DFT results

Calculations on PrMg<sub>2</sub>(110) (Fd-3m)/SiO<sub>2</sub>(100) (I-42d) with r2SCAN+rVV10 (remark: this method failed a lab check: work of separation) yield a W<sub>sep</sub> of 1.63 J m-2.

With r2SCAN+rVV10, we obtain for WN(10-12) (P-6m2)/ZrPtGe(100) (Pnma) (remark: the work of separation and contact potential missed their lab checks) a W<sub>sep</sub> of 3.86 J m-2 and a junction contact potential of 1.04 eV.

Calculations on HgI<sub>2</sub>(001) (P4<sub>2</sub>/nmc)/HfO<sub>2</sub>(001) (Pbca) with r2SCAN+rVV10 yield a W<sub>sep</sub> of 0.35 J m-2, a shortest interatomic distance across the interface of 2.83 angstrom and an interface dipole of -0.93 eV.

With r2SCAN+rVV10, we obtain for P6322 CaTa4O11(11-20) on C2/c V2Se9(110) a W<sub>sep</sub> of 0.41 J m-2.

With r2SCAN+rVV10, we obtain for I41md TaP(001) on P-4m2 InGaP2(100) [zincblende (110)] (remark: this method failed a lab check: work of separation) a W<sub>sep</sub> of 1.43 J m-2.

Calculations on F-43m GaN(111)A on 4H SiC(0001)B with r2SCAN+rVV10 yield a W<sub>sep</sub> of 6.98 J m-2, a shortest interatomic distance across the interface of 1.78 angstrom and an interface dipole of -1.81 eV.

Calculations on NbSe<sub>3</sub>(001) (P2<sub>1</sub>/m)/ZnSnAs<sub>2</sub>(110) (I-42d) with r2SCAN+rVV10 (remark: this method failed a lab check: work of separation) yield a W<sub>sep</sub> of 0.40 J m-2.

With r2SCAN+rVV10, we obtain for MnAs(10-10) (P6<sub>3</sub>/mmc)/FeB(001) (Pnma) a W<sub>sep</sub> of 1.85 J m-2, a shortest interatomic distance across the interface of 2.02 angstrom and a junction contact potential of 0.23 eV.

Calculations on P-6c2 BaTiSi3O9(0001) on Pbam Pb3O4(110) with r2SCAN+rVV10 yield a W<sub>sep</sub> of 1.60 J m-2.

With r2SCAN+rVV10, we obtain for Zn(0001) (P6<sub>3</sub>/mmc)/CuS(0001) (P6<sub>3</sub>/mmc) a W<sub>sep</sub> of 1.05 J m-2, a shortest interatomic distance across the interface of 2.43 angstrom and a junction contact potential of -1.40 eV.

Calculations on R-3m YOF(0001) on P63mc ZnS(0001)A with r2SCAN+rVV10 yield a W<sub>sep</sub> of 0.69 J m-2, a shortest interatomic distance across the interface of 2.16 angstrom and an interface dipole of -0.43 eV.

With r2SCAN+rVV10, we obtain for P63/mmc Nb2GaC(0001) on P3221 SiO2(10-10) (remark: this method failed a lab check: work of separation) a W<sub>sep</sub> of 2.86 J m-2.

With r2SCAN+rVV10, we obtain for Si<sub>3</sub>N<sub>4</sub>(10−10) (α-silicon nitride structure) covered by Ir(001) (remark: this method failed its lab check) a W<sub>sep</sub> of 2.87 J m-2, a W<sub>adh</sub> (upper limit 2 × metal surface energy) of 2.87 J m-2 and a wetting angle θ of 101 °.

With r2SCAN+rVV10, we obtain for Pm-3m NdZn(100) on Fd-3m MgAl2O4(100) (remark: this method failed a lab check: work of separation) a W<sub>sep</sub> of 1.55 J m-2.

With r2SCAN+rVV10, we obtain for LiAlO<sub>2</sub>(100) (γ-LiAlO2 type) covered by Au(001) (remark: this method failed a lab check: a work of adhesion's change between two substrates) a W<sub>sep</sub> of 0.56 J m-2 and a W<sub>adh</sub> (upper limit 2 × metal surface energy) of 0.56 J m-2.

Calculations on ScGe<sub>2</sub>(010) (Cmcm)/NbP(001) (I4<sub>1</sub>md) with r2SCAN+rVV10 (remark: the work of separation and contact potential missed their lab checks) yield a W<sub>sep</sub> of 2.65 J m-2 and a junction contact potential of 0.54 eV.

With r2SCAN+rVV10, we obtain for Ba<sub>3</sub>SiO<sub>5</sub>(112) (I4/mcm)/LiI(110) (Fm-3m) a W<sub>sep</sub> of 0.60 J m-2.

Calculations on Al<sub>2</sub>TiO<sub>5</sub>(010) (Cmcm)/C(110) (Fd-3m) with r2SCAN+rVV10 yield a W<sub>sep</sub> of 1.84 J m-2 and an interface dipole of -0.10 eV.

Calculations on NbP(001) (I4<sub>1</sub>md)/ZrMo<sub>2</sub>(100) (Fd-3m) with r2SCAN+rVV10 (remark: the work of separation and contact potential missed their lab checks) yield a W<sub>sep</sub> of 3.80 J m-2 and a junction contact potential of 0.66 eV.

With r2SCAN+rVV10, we obtain for Cmcm HfSi2(010) on Fd-3m Ge(100) (remark: this method failed a lab check: work of separation) a W<sub>sep</sub> of 1.96 J m-2.

With r2SCAN+rVV10, we obtain for Ta<sub>2</sub>N(10-10) (P-31m)/GaPO<sub>4</sub>(10-10) (P3<sub>1</sub>21) (remark: this method failed a lab check: work of separation) a W<sub>sep</sub> of 1.89 J m-2.

Calculations on C2/m TaSb2(10-1) on P63/mmc CuS(0001) with r2SCAN+rVV10 yield a W<sub>sep</sub> of 0.53 J m-2, a shortest interatomic distance across the interface of 2.58 angstrom and a junction contact potential of -0.75 eV.

Calculations on C(111) (Fd-3m)/LiNbO<sub>2</sub>(0001) (P6<sub>3</sub>/mmc) with r2SCAN+rVV10 yield a W<sub>sep</sub> of 0.83 J m-2 and a shortest interatomic distance across the interface of 2.22 angstrom.

With r2SCAN+rVV10, we obtain for Ia-3d Y3Al5O12(110) on Pm-3m KZnF3(110) a W<sub>sep</sub> of 1.54 J m-2 and an interface dipole of -0.56 eV.